First-principles data

glassy 48.1In2O3–22.2SnO2–20.7ZnO–8.9SiO2 (mol%) by r²SCAN with HSE06's shift (remark: a learned potential made the glass) → calculated Tauc gap 2.223 eV, refractive index at 633 nm 2.069
amorphous Ge16Se75Te9 by r²SCAN with HSE06's shift (remark: a learned potential made the glass; this method failed a lab check: Tauc gap, between like materials) → calculated Tauc gap 1.413 eV